{"formula": "Ru on Si sites at the (211) twin boundary in C11b MoSi2", "case": "Si substitutional site, 2.0 Å off the boundary plane, 1 solute/0.85 nm²", "xc": "r2SCAN", "remark": "not checked against measurements; may not be fully relaxed", "segregation energy from a substitutional site in bulk MoSi2 (negative if bound) [eV]": -1.57}
{"formula": "B in place of Si at the coincidence heterointerface of tetragonal MoSi2(110) and TiN(001)", "case": "solute occupying the most compressed Si site, one per 1.06 nm², surface cells matched 6:12, rotated by 1.7°, TiN strained 2.7% and -3.8%", "xc": "r2SCAN", "remark": "not checked against measurements; an idealized interface, with no sites tried inside the TiN", "segregation energy from a substitutional site in bulk MoSi2 (negative if bound) [eV]": -0.07}